Computed values

* a-InGaZnO₄ (cooling rate 270 K/ps), O atom (neighbours Ga at 1.86 Å (which has 4 O), Zn at 2.01 Å (4 O), Zn at 2.06 Å (4 O), In at 2.43 Å (4 O); 5.17 Å from the defect) at an O vacancy holding one H (charge 0; as H on metal; the missing O was bonded to 2 In and 2 Zn; nearest metals Zn at 1.7 Å, Zn at 1.8 Å, Ga at 2.7 Å, In at 2.7 Å and Ga at 3.3 Å): LAK on r2SCAN geometries (remark: a learned potential made the glass; it may ionize in a larger cell; this form is never the stable one in HSE06) atomic s spin population ρs in the PAW sphere 0.010 electrons, atomic p spin population (PAW sphere) 0.061 electrons